Calculations on the band of the N-C stretch of CH2 bonded to C and N (mixed with the N-C stretch of CH3 bonded to N; skeletal bend at Hf bonded to three N and O; one mode per cell) at the reacting site after the step O-H* + Hf(NEtMe)4 → O-Hf(NEtMe)3* + HNEtMe on dimerized Si(100)-(2×1) slab with one Si–OH and one Si–H bond per dimer (all Si–OH on the same side of the row) (1.2 nm² cell) with rev-vdW-DF2 (remark: the product may have lower forms) yield a mean length of the stretching bonds of 1.476 Å. With r2SCAN+rVV10, we obtain for the band of the O-H stretch of weakly hydrogen-bonded OH bonded to Si (2 modes per cell) at the reacting site after the step O-H* + Si(nPr)Cl3 → O-SiCl3* + C3H8 on α-cristobalite SiO2(101) surface with 4.9 single silanol groups per nm² (1.6 nm² cell) (remark: the product may have lower forms) a mean length of the stretching bonds of 0.964 Å, a Cartesian force constant between the bond's two atoms (along the bond) of 48.6 eV/Å² and a hydrogen-bond length from H to Cl or O of 2.46 Å. Calculations on the band of the antisymmetric Si-C stretch of CH3 bonded to Si (mixed with the rock of CH3 bonded to Si; one mode per cell) at the reacting site after the step N-H* + SiMe3Cl → N-SiMe3* + HCl on β-Si3N4(0001) with 6.0 NH2 and 6.0 NH per nm² (1.5 nm² cell) with r2SCAN+rVV10 (remark: the product may have lower forms) yield a mean length of the stretching bonds of 1.873 Å, a Cartesian force constant between the bond's two atoms (along the bond) of 14.4 eV/Å² and a share of the named motion in the band of 43 %.